Calculated properties

Ag3AsBr6 (R-3) by r2SCAN => static relative permittivity 23.5
ordered LiMg0.5Cd0.5 (Fm-3m) by r2SCAN => intrinsic resistivity at 300 K 8.1 uOhm cm
Ca-Pd-Pt-Cd compound Ca3PdPt2Cd3 (P-62m) by r2SCAN => r2SCAN resistivity of a square wire of width 8 nm at 300 K 24.4 uOhm cm
orthorhombic Sr2Si (Pnma) by r²SCAN, of the electrons alone, at long wavelengths => optical birefringence 0.105, refractive index n 3.530
TiBH (R-3m) by phonons alone in PBEsol, at 300 K => electron mean free path at 300 K 26.1 nm
Sr-Pd-Zn compound SrPd3Zn2 (P6/mmm) by r2SCAN => minimum eigenvalue of the electron-phonon resistivity tensor ρe-ph at 300 K 3.52 uOhm cm, ρ_max/ρ_min over crystal directions 4.73, ρph(77 K) from Ziman's formula with r2SCAN 1.39 uOhm cm, temperature coefficient of the phonon-limited resistivity at 300 K in r2SCAN 0.351 % per K, Drude relaxation time at 300 K (r2SCAN) 23.8 fs, r2SCAN plasma frequency 5.26 eV
lithium strontium phosphide LiSrP (Pnma) by PBEsol => average LO phonon energy 34 meV
La-Y compound LaY (R-3m) by PBEsol => ρ 5.79 g/cc, N(EF) 1.59 per eV per atom
tetragonal PdO (P42/mmc) by HSE06 => calculated lowest direct bandgap 0.91 eV [measured: optical gap 0.6 eV (298 K, diffuse reflectance)]
lithium cobalt oxide Li2CoO3 (Fddd) by r²SCAN+U => maximum local magnetic moment 0.94 μ_B, magnetic polarization J 0.00 T, E(lowest non-FM order) − E(FM) -5 meV per magnetic atom
Ca3GeN (Pm-3m) by r2SCAN => square root of the Fermi-surface average of v_F² 3.50 10⁵ m/s
lithium palladium bromide Li2PdBr6 (P-31m) by r²SCAN+rVV10 => static relative permittivity 6.9
ordered TlI0.75Br0.25 (Im-3m) by r²SCAN+rVV10 => atomic volume 35.3 Å³ per atom
Li-Sn compound LiSn3 (F-43m), compare: mixture by RPBE => V_RPBE 31.09 Å³ per atom, formation energy computed using the RPBE functional -0.095 eV atom⁻¹
TiMo (Fd-3m) by PBEsol => atomic volume 15.4 Å³ per atom
rubidium lutetium fluoride Rb3LuF6 (C2/c) by r2SCAN => calculated lowest direct bandgap 5.91 eV